{"compound": "CaGeO3 (calcium metagermanate)", "space_group": "R-3", "system": "(11-20)-oriented surface, slab thickness = 10.3 Å", "method": "DFT-r2SCAN", "IP [eV]": 6.45}
{"compound": "Cd2Zn2SSe3", "space_group": "Amm2", "method": "DFT-HSE06", "calculated largest gap near E_F [eV]": 1.829, "calculated highest occupied to lowest unoccupied eigenvalue gap [eV]": 1.829}
{"compound": "Ca3Ag2Al7", "space_group": "R-3m", "method": "r²SCAN+rVV10", "density of electronic states g(E) within roughly 0.4 eV on either side of the Fermi level [states/eV per atom]": 0.358}
{"compound": "YFe4Sn6", "system": "(001)-oriented slab, thickness t ≈ 9 Å (ordered-cell indices), Si substitution at the outermost Sn sites", "method": "DFT-r2SCAN", "density of electronic states g(E) within roughly 0.2 eV on either side of the Fermi level [states/eV per atom]": 0.644, "DOS spin polarization near E_F [%]": -34.18, "maximum atom-resolved spin moment [μ_B]": 2.473}
{"compound": "wurtzite cadmium(II) selenide", "space_group": "P63mc", "system": "(10-10)-oriented surface, slab thickness = 14.9 Å", "lab value": "bulk CdSe (wurtzite, P63mc): band gap = 1.73 eV (at Γ)", "method": "HSE06@PBE", "calculated lowest direct bandgap [eV]": 1.772}
{"compound": "Co2AgAl4", "space_group": "R-3m", "system": "neutral Ag vacancy, 28-atom cell", "method": "DFT-r2SCAN", "mean outward displacement of first-shell atoms from the defect site [Å]": -0.004, "largest displacement magnitude among host-lattice atoms [Å]": 0.087}
{"compound": "IrPtSi", "space_group": "F-43m", "system": "neutral Pt vacancy, 48-atom cell", "method": "DFT-r2SCAN", "mean outward displacement of first-shell atoms from the defect site [Å]": -0.137, "largest displacement magnitude among host-lattice atoms [Å]": 0.137}
{"compound": "TiSnPtS6", "space_group": "R3", "system": "sheet, 2 layers", "method": "r²SCAN+rVV10", "remark": "doubtful: the cells may differ in a second way, such as a distortion that only some of them made, so their differences needn't come from the stated change", "calculated E_gap [eV]": 1.15}
{"compound": "Fe2HfF8", "space_group": "I-42m", "system": "(110)-oriented surface, slab thickness = 3.5 Å", "method": "DFT-r2SCAN", "remark": "doubtful: the run may have ended in a false, metastable or unconverged electronic or spin state", "IP [eV]": 6.84}
{"compound": "VHfTaC3", "space_group": "I4mm", "system": "(100)-oriented surface, slab thickness = 9.4 Å", "method": "DFT-r2SCAN", "density of electronic states g(E) within roughly 0.2 eV on either side of the Fermi level [states/eV per atom]": 0.346}
{"compound": "LaZr2Ir2", "space_group": "I4/mmm", "system": "(100)-oriented surface, slab thickness = 4.5 Å", "method": "DFT-PBEsol", "work function Φ [eV]": 3.46}
{"compound": "Ba2LaRuO6", "space_group": "P-1", "method": "r²SCAN+rVV10", "remark": "not the ground state", "calculated largest gap near E_F [eV]": 0.972, "calculated highest occupied to lowest unoccupied eigenvalue gap [eV]": 0.972}